DFT results

When the etch step (*Si)(*SiH)2SiH + H(g) → Si-H-Si, with the radical bridging the two atoms whose bond has parted (H• breaking the Si-Si chain bond) on Si(110) surface with each topmost Si atom bonded to one H atom (1.25 nm² cell) is calculated with r2SCAN+rVV10, the new Si-H bond length in the product is 1.67 angstrom.